Computed values

Within DFT (PBEsol), C2 Nb1 Si1 (space group Pmn2₁) is found to have an E_form of 0.12 eV atom⁻¹.

Within HSE12s, a (112̄0) slab of Mg₆Y₂Zr intermetallic (space group P6/mmm) (slab thickness = 8.9 Å) is found to have a workfunction of 3.73 eV.

Within DSH, Ti substituting for Sc in ScBiSe3 (space group R3m) (25% Ti) is found to have a total magnetic moment per cell of 1 μB and a largest on-site spin moment of 0.922 μB.

Lead on the nickel site in gamma′-Ni₃Al (with 4.17% lead) was studied in PBEsol+SOC, where its mean density of states in a window of roughly ±0.4 eV centred on EF equals 0.949 states/eV per atom, its total magnetic moment per cell equals 0.942 μB, its largest on-site spin moment equals 0.074 μB and its largest absolute orbital contribution to an atom's magnetic moment equals 0.006 μB.

Within DFT-LDA, CaPt₂Ga₂ intermetallic (space group P4/nmm) (remark: doubtful: it includes the strain energy of another functional's geometry) is found to have an E_form of -0.88 eV atom⁻¹.

Within DFT (r2SCAN), HfTiMnRh (space group P4mm) is found to have a mean density of states in a window of roughly ±0.4 eV centred on EF of 0.335 states/eV per atom.

Within DFT (r2SCAN), the (110) surface of Ba2Au (space group Fd-3m) (11.6 Å film) is found to have a mean density of states in a window of roughly ±0.2 eV centred on EF of 0.768 states/eV per atom.

A neutral Sc vacancy (site 1 of 2) in Sc6Sb5Se (space group C2/m) (36-atom cell) was studied in HISS, where its mean density of states in a window of roughly ±0.4 eV centred on EF equals 0.114 states/eV per atom.

Barium on the strontium site in Na₂SrO₂ (sodium strontium oxide) (space group P3̄m1) (site fraction 1/6) was studied in r2SCAN-L (remark: doubtful: it includes the strain energy of another functional's geometry), where its energy of substitution equals 0.40 eV.

CaPd₄Ga₂Al intermetallic (space group R3̄m) was studied in DFT (r2SCAN), where its a-axis lattice constant equals 4.329 Å, its cell length c equals 24.87 Å, its crystallographic density Dx equals 7.802 g cm⁻³, its ⟨dNN⟩ equals 2.578 Å and its minimum atomic pair distance r_min equals 2.406 Å.

Arsenic on the nitrogen site (site 1 of 2) in beta-Cr₂N (space group P3̄1m) (with 16.7% arsenic) was studied in rev-vdW-DF2, where its mean density of states in a window of roughly ±0.4 eV centred on EF equals 1.005 states/eV per atom.

Within r2SCAN+rVV10, La2NiAl4Ge2 (space group I4/mmm) is found to have a mean density of states in a window of roughly ±0.4 eV centred on EF of 0.430 states/eV per atom.

Within HSE12s, tin on the aluminum site in Rh₃CuAl₂ intermetallic (space group P4/mmm) (site fraction 1/8) is found to have a mean density of states in a window of roughly ±0.4 eV centred on EF of 0.300 states/eV per atom.

Within DFT-LDA, a neutral Si-on-Co antisite in TiCoSi (space group P4/nmm) (24-atom cell) is found to have a mean density of states in a window of roughly ±0.4 eV centred on EF of 0.650 states/eV per atom.

Within HISS, a (110) slab of Pb3 Se3 Sn1 Te1 (space group P4mm) (slab thickness = 12.6 Å) is found to have an E_vac − E_CBM of 3.39 eV.

Within HISS, a (100) film of KCuO2 (about 9 Å thick, with Na for the outermost K) is found to have a VBM depth below vacuum of 6.60 eV.

Within hybrid DFT (HSE06), ruthenium on the titanium site in L21 TiCu₂Al (site fraction 1/8) is found to have an energy of substitution of 1.74 eV.

Within DFT (PBEsol), silicon on the antimony site in Ca3 In1 N1 Sb2 (space group Immm) (site fraction 1/10) is found to have a mean density of states in a window of roughly ±0.4 eV centred on EF of 0.275 states/eV per atom.

B20 MnSi (space group P213) was studied in DFT (r2SCAN), where its magnetic moment per atom equals 0.97 μ_B/atom. Measurements on it find a saturation moment per atom of 0.2 μB (below Curie temperature).

Pt₃Cu₂ intermetallic (space group R3̄m) was studied in r2SCAN+SOC, where its mean density of states in a window of roughly ±0.2 eV centred on EF equals 0.729 states/eV per atom.

Nb substituting for Si in SrSiO3 (space group Pm-3m) (25% Nb) was studied in OFR2, where its total magnetic moment per cell equals 1 μB and its largest on-site spin moment equals 0.732 μB.

Within DFT (r2SCAN), a neutral selenium antisite on the iridium site in Ir3 La8 Se1 Te4 (space group R3̄m) (pure-element reservoirs, 32-atom supercell) is found to have an E_f of -3.16 eV.

A (001) slab of ScTi₃ intermetallic (space group Pmmn) (slab thickness = 5.2 Å) was studied in HISS, where its theoretical E_gap equals 0.00 eV.

Within TM, a neutral vacant oxygen site in Br1 In1 O4 Sb2 (space group P4/mmm) (pure-element reservoirs, 32-atom supercell) (remark: doubtful: it includes the strain energy of another functional's geometry) is found to have an E_f of 4.31 eV.